DFT results

the aqueous half-reaction [VO2Cl(H2O)3] + H⁺ + e⁻ ⇌ [VOCl(OH)(H2O)2] + H2O | ωB97M-V/SMD//B3LYP-D4 with 12 explicit outer waters (remark: the method's mean absolute error on like measurements is 0.19 V) | standard electrode potential vs SHE: 1.32 V
one Pd adatom on free-standing graphene with an isolated C vacancy at a biaxial tensile strain of 2% | r2SCAN+rVV10 (remark: not checked against measurements; leaving the opening costs more) | out-of-plane migration barrier through the layer from the landing site: 2.56 eV
isolated neutral Zr–Xe atom pair, head-on approach along the lowest potential curve found, at the stated c.m. energy | scalar-relativistic LDA (remark: not checked against measurements) | r_min at 1 eV: 2.371 Å | r_min at 3 eV: 2.167 Å | r_min at 10 eV: 1.886 Å | r_min at 30 eV: 1.596 Å | r_min at 100 eV: 1.267 Å | r_min at 300 eV: 0.973 Å
Al3Nb (I4/mmm), interstitial Al, Al3Ti-type structure | GGA-PBEsol (remark: the same calculation in r2SCAN missed its lab check on diffusion in compounds) | migration barrier perpendicular to the c axis: 1.09 eV | activation enthalpy of diffusion perpendicular to c, ΔH_f + ΔH_m, at stoichiometry and 300 °C: 4.87 eV | migration energy along the c axis: 1.62 eV | Q∥c (formation plus migration), stoichiometric crystal at 300 °C: 5.40 eV
vapor-phase ligand metathesis of RuF5 with SiH2Cl2 giving RuHF4 and SiHCl2F | PW6B95-D3(BJ)//ωB97X-D3(BJ) (remark: not checked against measurements) | enthalpic barrier on the quartet potential energy surface at 298 K with respect to infinitely separated reactants: -53.6 kJ mol⁻¹
CH4(a) → CH3(a) + H(a) on the Al-terminated (100) face of RuAl | optB88-vdW//rev-vdW-DF2 (remark: not checked against measurements) | ΔE_r (each adsorbed species calculated separately): -0.07 eV
gaseous PdS, name: palladium monosulfide | binary-encounter-Bethe (BEB) theory on Hartree-Fock orbitals with an ωB97M-V threshold (remark: not checked against measurements; Hartree-Fock's electronic state may differ from DFT's) | total EI cross section (70 eV): 9.21 Å² | total EI cross section (100 eV): 8.88 Å² | total EI cross section (200 eV): 7.10 Å² | total EI cross section (500 eV): 4.24 Å² | total EI cross section (1000 eV): 2.59 Å²
rock-salt ZrN (Fm-3m), vacancy of Zr | GGA-PBEsol (remark: not checked against measurements) | hydrostatic strain-induced shift in formation energy at ΔV/V = -1.5%: -83 meV | hydrostatic strain-induced shift in formation energy at ΔV/V = +1.5%: 71 meV | change in defect formation energy at -2% biaxial strain in the (001) plane: -247 meV | change in defect formation energy at +2% biaxial strain in the (001) plane: 90 meV | formation energy relative to the unstrained crystal at -1% strain under [100] uniaxial stress: -46 meV | formation energy relative to the unstrained crystal at +1% strain under [100] uniaxial stress: 24 meV
InGaZnO4 (P2/m), interstitial F next to interstitial F, Ga and Zn ordered in rows, charge 0, on the O site with 2 Ga at 1.89 to 1.90 Å and 2 Zn at 1.99 to 2.34 Å | r²SCAN | net Bader charge of one oxygen atom located 1.6 Å from the centre of the defect: -0.69 e | q_Bader(Ga) for one atom 2.1 Å from the defect center (lower of 2 distinct values at this distance): 1.95 e | q_Bader(Ga) for one atom 2.1 Å from the defect center (higher of 2 distinct values at this distance): 2.02 e | net Bader charge of one zinc atom located 2.3 Å from the centre of the defect: 1.35 e | net Bader charge of one oxygen atom located 2.6 Å from the centre of the defect: -1.30 e | net Bader charge of one zinc atom located 2.6 Å from the centre of the defect: 1.34 e
c-BN, Zr atom occupying a B lattice site | r2SCAN with HSE06 band edges (remark: not converged with the cell's size; such peaks were too low in GaN; this method missed its lab check on levels) | PL peak position for radiative hole capture by the 0 charge state: 4.32 eV
V_O+2H complex in a-InGaZnO (In:Ga:Zn = 5:1:6), site-averaged value | HSE06 (relaxed in HSE06) + transition-state theory with r2SCAN prefactors (remark: a learned potential made the glass; not checked against measurements; a larger cell would probably lower r2SCAN's barrier at some sites) | log10 of the lowest-barrier hop rate per second, two H on metals → one H on metal + hydroxyl, charge 0, 100 °C: -3.1 | log10 of the lowest-barrier hop rate per second, two H on metals → one H on metal + hydroxyl, charge 0, 250 °C: 1.6 | log10 of the lowest-barrier hop rate per second, two H on metals → one H on metal + hydroxyl, charge 0, 400 °C: 4.3
tetragonal (P42/nmc) ZrO2 with N on 1.56% of the anion sites and F on 1.56% of the anion sites, stress-free, Zr32O62NF cell | r2SCAN+rVV10 | Z*(Zr), mean: 5.43 e | Z*(O), mean: -2.72 e | Z*(N), mean: -3.34 e | Z*(F), mean: -1.69 e
a 4-atom Al cluster on bare WC(0001), ending in W, lowest form found, unreacted with the surface | r2SCAN+rVV10 (remark: this method missed its lab check; a larger cell may hold a lower, longer shape) | energy gain per atom on clustering of isolated adatoms (positive if clustering is favorable): 0.93 eV | energy to remove one atom from the cluster as an isolated adatom: 1.07 eV | formation energy per metal atom (reference: bulk metal): -0.59 eV | average energy per atom needed to remove all atoms of the cluster from the surface to vacuum as free atoms: 4.33 eV | energy cost of dividing into two surface-bound clusters with 2 and 2 atoms: 1.69 eV
rutile TiO2 supercell (8 formula units) with 1 La and 1 V substituting for Ti atoms, lowest in energy of the configurations sampled, zero-stress P1 structure, undistorted rutile axes a ≤ b, monodomain at 0 K with strain held fixed | r2SCAN+rVV10 with PBEsol's Born charges and ε∞ (remark: this method missed its lab check; the rutile cell is partly reconstructed; the cell is polar, so this may be a frozen ferroelectric's response; undoped rutile TiO2 comes out much too soft) | lowest principal static dielectric constant: 17.9 | intermediate principal static dielectric constant: 36.2 | max. principal static k-value: 49.9
gaseous Mo(CO)3(PMe3)⁻, doublet, anion of: tricarbonyl(trimethylphosphine)molybdenum | ωB97X-D3(BJ) | vibrational zero-point energy: 3.789 eV
tetragonal P42/nmc Hf0.5Zr0.5O2 with Ti substituting 6.25% of the cations, epitaxial constraint: polar phase (001), biaxial strain 0%, orientation of lowest energy for this phase, 1 SQS, Hf15Zr15Ti2O64 | r2SCAN+rVV10 (remark: this method missed its lab check; the tetragonal cell is distorted, and is tetragonal only on average) | mean static dielectric constant at fixed strain: 53.1 | static ε_zz at fixed strain, z along the film normal and the fourfold axis normal to z: 79.0 | minimum principal value of the static relative permittivity tensor at fixed strain: 18.1 | intermediate principal static dielectric constant (strain-clamped): 59.6 | highest principal component of the static clamped-strain permittivity: 81.5